DFT results

monoclinic ZnGe₂O₅ (space group C2/c) by DFT-PBEsol (remark: doubtful) -> hole effective mass mh* harmonically averaged over directions 2.377 mₑ